crystal	symmetry	system	theory	remark	result
SrFe2P2	No. 139	at 2.5 GPa	PBEsol	-	density of states within about 0.2 eV of the Fermi level 0.454 states/eV per atom
NaHg2	P6/mmm	-	PBEsol	-	density of states within about 0.2 eV of the Fermi level 0.320 states/eV per atom; Drude plasma energy (mean over directions) 6.669 eV; Drude plasma energy (in the basal plane) 5.907 eV; Drude plasma energy (along c) 7.978 eV; resistivity times mean free path, ρλ (mean over directions) 12.97 10⁻¹⁶ Ω m²; resistivity times mean free path, ρλ (in the basal plane) 15.48 10⁻¹⁶ Ω m²
TiNbC2	No. 166	-	PBE	-	density of states within about 0.2 eV of the Fermi level 0.314 states/eV per atom; mean Fermi velocity 6.231 10⁵ m/s
Ti2Fe4SnC	No. 123	at 4 GPa	PBEsol	doubtful	density of states within about 0.2 eV of the Fermi level 0.291 states/eV per atom